Computed values

r2SCAN ΔSCF gives an O atom (neighbours Ga at 1.85 Å (which has 5 O), Zn at 1.99 Å (3 O), In at 2.10 Å (6 O); 2.76 Å from the defect) at an O vacancy holding one H (charge +1; as H on metal; the missing O was bonded to 2 In and 2 Zn; nearest metals Zn at 1.8 Å, Zn at 1.8 Å, In at 2.6 Å, In at 2.7 Å and Ga at 2.8 Å) in amorphous InGaZnO4 (cooled at 270 K/ps) (remark: not checked against measurements; a learned potential made the glass; without the cell's charged background, about 0.2 eV higher per unit of positive charge) an O 1s core-level shift (CLS) from the mean O binding energy in the pristine film of -0.05 eV.